Calculated properties

In2CdGeSe4 [#121]; rMS-RPBEl (remark: doubtful: the gap is so narrow that the bands may be inverted); effective mass of electrons: 0.40 m₀
AgBS2 [#15]; PBEsol+D3(BJ); effective mass of electrons: 0.72 m₀
CaBiBS4 [#12], two-dimensional crystal, 1L nanosheet; DFT-LDA; effective mass of electrons: 0.36 m₀
ZnIn2Se2S2 [Cmm2]; hybrid DFT (HSE06); effective mass of electrons: 0.18 m₀
Cd4HgS3Te2 [Cm]; DFT (r2SCAN); effective mass of electrons: 0.09 m₀
Y2Ga2ICl7 [P1]; r²SCAN+rVV10 (remark: doubtful); effective mass of electrons: 1.45 m₀
Mg2HgZn2Se5 [#119]; DFT (PBEsol); effective mass of electrons: 0.10 m₀
MgPb6S7 [#12]; HSEsol; effective mass of electrons: 0.21 m₀
ThNAt [#129], two-dimensional crystal, 1L nanosheet; MS0; effective mass of electrons: 0.55 m₀
LiLaO2 [#129]; DFT (r2SCAN); effective mass of electrons: 0.63 m₀
Se3S [#1]; HSE06+D3(BJ); effective mass of electrons: 0.67 m₀
In2AlGaSe4 [#1]; WC; effective mass of electrons: 0.17 m₀
K2Ag2ZrTe4 [C222]; DFT (r2SCAN) (remark: doubtful); effective mass of electrons: 0.63 m₀
Ga5N2P2As [#44]; GAM; effective mass of electrons: 0.11 m₀
Ta2VO6 [#12]; AK13 (remark: doubtful); effective mass of electrons: 1.44 m₀
HfSSe [C2/m], sheet, 5 layers; rVV10; effective mass of electrons: 0.36 m₀